La4PN2 (space group Cmcm) by DFT (r2SCAN) → 2p orbital population per N atom (occupied states) 3.9, barycentre of the filled part of the N 2p band referenced to the Fermi energy -2.86 eV
monoclinic C2H11N9O8 (space group Cc) by r2SCAN+rVV10 → 2p orbital population per C atom (occupied states) 1.7, VBM-referenced center of mass of the occupied C 2p partial DOS -6.17 eV, 1s orbital population per H atom (occupied states) 0.5, VBM-referenced center of mass of the occupied H 1s partial DOS -7.58 eV, 2p orbital population per O atom (occupied states) 4.5, VBM-referenced center of mass of the occupied O 2p partial DOS -3.10 eV
hexagonal Ca3NiIn3Si2 (space group P-62m) by DFT (r2SCAN) → 3p orbital population per Si atom (occupied states) 3.6, barycentre of the filled part of the Si 3p band referenced to the Fermi energy -1.98 eV
cubic HfTiNi4 (space group F-43m) by DFT (r2SCAN) → 5d orbital population per Hf atom (occupied states) 3.2, barycentre of the filled part of the Hf 5d band referenced to the Fermi energy -2.90 eV, 3d orbital population per Ti atom (occupied states) 2.8, barycentre of the filled part of the Ti 3d band referenced to the Fermi energy -2.23 eV, 3d orbital population per Ni atom (occupied states) 8.8, barycentre of the filled part of the Ni 3d band referenced to the Fermi energy -2.42 eV
triclinic K2LiIF6 (space group P-1) by DFT (r2SCAN) → 3p orbital population per K atom (occupied states) 6.0, VBM-referenced center of mass of the occupied K 3p partial DOS -10.43 eV, 5p orbital population per I atom (occupied states) 3.0, VBM-referenced center of mass of the occupied I 5p partial DOS -3.19 eV, 2p orbital population per F atom (occupied states) 5.6, VBM-referenced center of mass of the occupied F 2p partial DOS -2.50 eV
trigonal CaPdIrO6 (space group P-31c) by DFT (r2SCAN) → 4d orbital population per Pd atom (occupied states) 7.8, VBM-referenced center of mass of the occupied Pd 4d partial DOS -4.01 eV, 5d orbital population per Ir atom (occupied states) 6.1, VBM-referenced center of mass of the occupied Ir 5d partial DOS -4.86 eV, 2p orbital population per O atom (occupied states) 4.9, VBM-referenced center of mass of the occupied O 2p partial DOS -3.26 eV
Ca2La3Sb3O14 (space group R-3m) by DFT (r2SCAN) → 5p orbital population per Sb atom (occupied states) 1.1, VBM-referenced center of mass of the occupied Sb 5p partial DOS -4.07 eV, 2p orbital population per O atom (occupied states) 5.0, VBM-referenced center of mass of the occupied O 2p partial DOS -1.59 eV
C10H22N4S2 (space group P21/c) by r2SCAN+rVV10 → 3p orbital population per S atom (occupied states) 4.4, VBM-referenced center of mass of the occupied S 3p partial DOS -1.61 eV
Ba2TcO4 (space group I4/mmm) by DFT (r2SCAN) → 5p orbital population per Ba atom (occupied states) 5.9, VBM-referenced center of mass of the occupied Ba 5p partial DOS -11.99 eV, 4d orbital population per Tc atom (occupied states) 4.8, VBM-referenced center of mass of the occupied Tc 4d partial DOS -3.42 eV, 2p orbital population per O atom (occupied states) 5.1, VBM-referenced center of mass of the occupied O 2p partial DOS -3.30 eV
orthorhombic C12H12NaO12Yb (space group C222_1) by r2SCAN+rVV10 → 2p orbital population per C atom (occupied states) 2.4, VBM-referenced center of mass of the occupied C 2p partial DOS -4.95 eV, 2p orbital population per O atom (occupied states) 4.8, VBM-referenced center of mass of the occupied O 2p partial DOS -3.46 eV
Cs2AgPbF6 (space group Fm-3m) by DFT (r2SCAN) → 6p orbital population per Pb atom (occupied states) 0.7, barycentre of the filled part of the Pb 6p band referenced to the Fermi energy -5.11 eV, 2p orbital population per F atom (occupied states) 5.7, barycentre of the filled part of the F 2p band referenced to the Fermi energy -3.87 eV
C11H11Br2NO5 (space group P-1) by r2SCAN+rVV10 → 2p orbital population per C atom (occupied states) 2.5, VBM-referenced center of mass of the occupied C 2p partial DOS -5.82 eV, 1s orbital population per H atom (occupied states) 0.6, VBM-referenced center of mass of the occupied H 1s partial DOS -5.84 eV, 2p orbital population per O atom (occupied states) 4.3, VBM-referenced center of mass of the occupied O 2p partial DOS -4.63 eV
Sc6GeSb2Se3 (space group C2/m) by DFT (r2SCAN) → 3d orbital population per Sc atom (occupied states) 1.8, barycentre of the filled part of the Sc 3d band referenced to the Fermi energy -2.88 eV, 4s orbital population per Ge atom (occupied states) 1.4, barycentre of the filled part of the Ge 4s band referenced to the Fermi energy -8.68 eV, 4p orbital population per Ge atom (occupied states) 3.4, barycentre of the filled part of the Ge 4p band referenced to the Fermi energy -2.20 eV
monoclinic HfZr2Ni3PdAs4 (space group Pm) by DFT (r2SCAN) → 4d orbital population per Pd atom (occupied states) 9.1, barycentre of the filled part of the Pd 4d band referenced to the Fermi energy -4.17 eV, 4s orbital population per As atom (occupied states) 1.5, barycentre of the filled part of the As 4s band referenced to the Fermi energy -12.19 eV, 4p orbital population per As atom (occupied states) 3.8, barycentre of the filled part of the As 4p band referenced to the Fermi energy -4.34 eV
rhombohedral Ru(CO)3(BF4)2·3H2O (space group R-3) by r2SCAN+rVV10 → 4d orbital population per Ru atom (occupied states) 6.7, VBM-referenced center of mass of the occupied Ru 4d partial DOS -1.71 eV, 1s orbital population per H atom (occupied states) 0.3, VBM-referenced center of mass of the occupied H 1s partial DOS -6.86 eV, 2p orbital population per B atom (occupied states) 0.8, VBM-referenced center of mass of the occupied B 2p partial DOS -5.18 eV
hexagonal Ti6Ga2As (space group P-62m) by DFT (r2SCAN) → 4s orbital population per As atom (occupied states) 1.5, barycentre of the filled part of the As 4s band referenced to the Fermi energy -12.17 eV, 4p orbital population per As atom (occupied states) 3.9, barycentre of the filled part of the As 4p band referenced to the Fermi energy -4.25 eV
hexagonal La2Ni7Ga12 (space group P-6) by DFT (r2SCAN) → 5d orbital population per La atom (occupied states) 2.3, barycentre of the filled part of the La 5d band referenced to the Fermi energy -2.82 eV, 4f orbital population per La atom (occupied states) 0.2, barycentre of the filled part of the La 4f band referenced to the Fermi energy -1.78 eV, 3d orbital population per Ni atom (occupied states) 8.9, barycentre of the filled part of the Ni 3d band referenced to the Fermi energy -2.08 eV
tetragonal La2Au4GaSn3 (space group P-4m2) by DFT (r2SCAN) → 5p orbital population per Sn atom (occupied states) 2.9, barycentre of the filled part of the Sn 5p band referenced to the Fermi energy -3.30 eV
tetragonal CaRuSn4 (space group I4/mcm) by DFT (r2SCAN) → 4d orbital population per Ru atom (occupied states) 7.6, barycentre of the filled part of the Ru 4d band referenced to the Fermi energy -2.19 eV, 5s orbital population per Sn atom (occupied states) 1.5, barycentre of the filled part of the Sn 5s band referenced to the Fermi energy -7.08 eV, 5p orbital population per Sn atom (occupied states) 2.7, barycentre of the filled part of the Sn 5p band referenced to the Fermi energy -2.99 eV
triclinic C14H15Br2NO (space group P-1) by r2SCAN+rVV10 → 2p orbital population per C atom (occupied states) 2.8, VBM-referenced center of mass of the occupied C 2p partial DOS -4.81 eV, 1s orbital population per H atom (occupied states) 0.7, VBM-referenced center of mass of the occupied H 1s partial DOS -5.03 eV, 2p orbital population per O atom (occupied states) 4.7, VBM-referenced center of mass of the occupied O 2p partial DOS -2.72 eV
C13H17FO2 (space group C2) by r2SCAN+rVV10 → 2p orbital population per C atom (occupied states) 2.9, VBM-referenced center of mass of the occupied C 2p partial DOS -4.35 eV, 1s orbital population per H atom (occupied states) 0.7, VBM-referenced center of mass of the occupied H 1s partial DOS -5.24 eV, 2p orbital population per O atom (occupied states) 4.6, VBM-referenced center of mass of the occupied O 2p partial DOS -3.37 eV
double perovskite Ba2CoMoO6 by r2SCAN+U → 2p orbital population per O atom (occupied states) 5.1, VBM-referenced center of mass of the occupied O 2p partial DOS -2.49 eV
trigonal KZn2TlSb2 (space group P-3m1) by r2SCAN+rVV10 → 6p orbital population per Tl atom (occupied states) 1.3, 5s orbital population per Sb atom (occupied states) 1.7, VBM-referenced center of mass of the occupied Sb 5s partial DOS -9.10 eV, 5p orbital population per Sb atom (occupied states) 4.3, VBM-referenced center of mass of the occupied Sb 5p partial DOS -2.13 eV
monoclinic Cs5Ce2F12 (space group C2/m) by r2SCAN+U → 2p orbital population per F atom (occupied states) 5.6, barycentre of the filled part of the F 2p band referenced to the Fermi energy -4.05 eV
tetragonal SmNi2Sb2 (space group P4/nmm) by DFT (r2SCAN) → 5d orbital population per Sm atom (occupied states) 2.3, barycentre of the filled part of the Sm 5d band referenced to the Fermi energy -2.71 eV, 3d orbital population per Ni atom (occupied states) 9.0, barycentre of the filled part of the Ni 3d band referenced to the Fermi energy -2.03 eV, 5s orbital population per Sb atom (occupied states) 1.6, barycentre of the filled part of the Sb 5s band referenced to the Fermi energy -10.25 eV
Zr2IrAl (space group P21/m) by DFT (r2SCAN) → 4d orbital population per Zr atom (occupied states) 3.0, barycentre of the filled part of the Zr 4d band referenced to the Fermi energy -2.33 eV, 5d orbital population per Ir atom (occupied states) 7.9, barycentre of the filled part of the Ir 5d band referenced to the Fermi energy -3.34 eV, 3p orbital population per Al atom (occupied states) 2.4, barycentre of the filled part of the Al 3p band referenced to the Fermi energy -2.65 eV
orthorhombic NiCu14Si (space group Amm2) by DFT (r2SCAN) → 3d orbital population per Ni atom (occupied states) 9.0, barycentre of the filled part of the Ni 3d band referenced to the Fermi energy -1.78 eV, 3d orbital population per Cu atom (occupied states) 9.8, barycentre of the filled part of the Cu 3d band referenced to the Fermi energy -3.16 eV, 3p orbital population per Si atom (occupied states) 3.4, barycentre of the filled part of the Si 3p band referenced to the Fermi energy -4.77 eV
tetragonal NiPd4Cu (space group P4/mmm) by DFT (r2SCAN) → 3d orbital population per Ni atom (occupied states) 8.7, barycentre of the filled part of the Ni 3d band referenced to the Fermi energy -2.17 eV, 4d orbital population per Pd atom (occupied states) 9.3, barycentre of the filled part of the Pd 4d band referenced to the Fermi energy -2.70 eV, 3d orbital population per Cu atom (occupied states) 9.8, barycentre of the filled part of the Cu 3d band referenced to the Fermi energy -2.12 eV
LaNbRu (space group P4/nmm) by DFT (r2SCAN) → 5d orbital population per La atom (occupied states) 2.2, barycentre of the filled part of the La 5d band referenced to the Fermi energy -1.70 eV, 4f orbital population per La atom (occupied states) 0.1, barycentre of the filled part of the La 4f band referenced to the Fermi energy -1.58 eV, 4d orbital population per Nb atom (occupied states) 4.1, barycentre of the filled part of the Nb 4d band referenced to the Fermi energy -2.38 eV
orthorhombic Ba4BiInO8 (space group Cmmm) by DFT (r2SCAN) → 5s orbital population per In atom (occupied states) 0.6, VBM-referenced center of mass of the occupied In 5s partial DOS -5.20 eV, 5p orbital population per In atom (occupied states) 0.7, VBM-referenced center of mass of the occupied In 5p partial DOS -2.98 eV, 2p orbital population per O atom (occupied states) 5.2, VBM-referenced center of mass of the occupied O 2p partial DOS -1.48 eV
monoclinic InAl2As3 (space group Cc) by r2SCAN+rVV10 → 4p orbital population per As atom (occupied states) 3.9, VBM-referenced center of mass of the occupied As 4p partial DOS -2.54 eV
Ta5Mo4Cr (space group P4/mmm) by DFT (r2SCAN) → 5d orbital population per Ta atom (occupied states) 3.9, barycentre of the filled part of the Ta 5d band referenced to the Fermi energy -2.09 eV, 4d orbital population per Mo atom (occupied states) 5.3, barycentre of the filled part of the Mo 4d band referenced to the Fermi energy -2.02 eV, 3d orbital population per Cr atom (occupied states) 5.2, barycentre of the filled part of the Cr 3d band referenced to the Fermi energy -1.49 eV